Crystal & Space group & System & Functional & Result \\
\hline
BBiTa2 & #63 & gap: HSE06 & Meep, on r2SCAN & mask-induced best-focus difference between two pitches 7.0 nm; dense-line contrast of the mask 94.1 % \\
Fe2MnO6Ti & #148 & - & r2SCAN+U & site magnetic moment (max.) 4.00 μ_B; volume magnetization μ_0M 0.00 T; energy of the lowest non-ferromagnetic order relative to the ferromagnetic state -180 meV per magnetic atom \\
Al5N5Sc & #156 & - & r2SCAN & ρ_calc 3.33 g/cm³; ΔE vs. competing phases 61 meV atom⁻¹; E_coh 5.72 eV atom⁻¹; electronic DOS g(E_F) 0.07 per eV per atom \\
CsHf2O12V3 & #167 & temperature: 300 & HSE06 & lattice thermal conductivity along the most conductive direction at 300 K from the Boltzmann transport equation with HSE06 1.43 W/(m·K); HSE06-BTE average κ_lat at 300 K with no isotope scattering 1.35 W/(m·K); four-phonon scattering fraction for heat-carrying phonons at 300 K (BTE, HSE06) 22.5 %; MFP below which phonons contribute 50% of κ_lat at 300 K (HSE06, BTE) 6.8 nm; a-axis lattice thermal conductivity at 300 K (BTE, HSE06) 1.32 W/(m·K); κ_L along b at 300 K (BTE, HSE06) 1.32 W/(m·K) \\
O29Sc6Si10 & #5 & - & r2SCAN & enthalpy of formation -3.30 eV atom⁻¹ \\
LuS2 & #129 & - & r2SCAN & photon-energy span of the optically clear window above the lowest-lying plasmon mode 0.00 eV; hyperbolic bandwidth 2.03 eV; C*_ab 45; L* 74; red–green coordinate a* 5; b* 44 \\
CdTe3 & #9 & - & HSE06 & theoretical E_g (direct) 1.09 eV \\
CdCs4In2Si20 & #131 & - & HSE06 & theoretical band gap E_g 0.99 eV \\